First-principles data

Formula, Symmetry, Case, Functional, Compression modulus [GPa]
Zr2Br5Cl, Amm2, -, rVV10, 14
Rb2LaBiS4, P2/m, at 1 GPa, DFT-r2SCAN, 46
TaGe2, I4/mmm, -, DFT-PBEsol, 164
NiRuF6, R-3, -, MACE-MPA-0 (machine-learned potential), 21
Fe6N, P-31m, -, SevenNet-l3i5 (machine-learned potential), 180
Cu4CdMgP4, C2/m, -, MACE-MPA-0 (machine-learned potential), 82
SnPd2Lu2Li2Si, R3m, -, DFT-PBEsol, 103
Ni2ZnLu2, Immm, -, MACE-MPA-0 (machine-learned potential), 92
MgCd2ZnTe4, P-42m, -, GAM, 31
Gd3Si7, Cmmm, -, DFT-PBEsol, 88
Al6Ba4O12Te, I-43m, -, DFT-PBEsol, 86
CdKN3O6, R3, -, vdW-DF-cx, 34
InNi12Si3, P4/mmm, -, DFT-PBEsol, 221
Ni5PdPt4, P4/mmm, -, EAM (force field), 201
Rh3Zn2In, P4/mmm, -, SevenNet-0 (machine-learned potential), 169
TaW6Al, R-3m, -, DFT-PBEsol, 275